Calculated properties

OH-terminated amorphous SiO2 (4.1 OH nm⁻²), reaction O-[C3H9Si]* + Ru(EtCp)2 → O-Ru(EtCp)* + [C3H9Si]EtCp (Ru(EtCp)2 = bis(ethylcyclopentadienyl)ruthenium) at a full inhibitor layer of (diethylamino)trimethylsilane (bound by SiMe3(NEt2) + H* → SiC3H9* + C4H11N; 2.8 per nm²), less one molecule per cell,, in-plane cell area 1.45 nm²
functional: HSE06-D3(BJ)//r²SCAN+rVV10
remark: not checked against measurements; a higher saddle may lie on the way; from a constrained structure, not a true saddle; one patch of a glass that a learned potential made; the slab has a lower form
ETS relative to the separated reactants: 3.32 eV
ΔE‡ (from the adsorbed state): 4.24 eV